Calculated properties

1. the reaction Ru(dmpd)2* → Ru(CH3C(CH)CHC(CH2)CH3)(dmpd)* + H* on Ru(0001) precovered with 7.5 CO per nm², 1.59 nm² cell, dmpd: 2,4-dimethylpentadienyl: rev-vdW-DF2 (remark: this method missed its lab check on clean surfaces' barriers; any barrier to entering the layer is left out) energy of the transition state relative to the gas-phase reactant -0.85 eV